SnGe3C6 (I-4m2) / hybrid DFT (HSE06) (remark: doubtful) / calculated VBM–CBM gap 0.45 eV
Si5Ge3Sn2 (Cm) / mBJ / electron effective mass m* 0.26 m0
Ga3Ge2 (R-3m) / MACE-MPA-0 (machine-learned potential) (remark: doubtful: it relaxed to a cell whose proportions differ from the given one's by over 8%; without LO-TO splitting) / highest optical phonon frequency at Γ 136 cm⁻¹
CrRh (Amm2) / MACE-MPA-0 (machine-learned potential) / ΔHf -0.05 eV atom⁻¹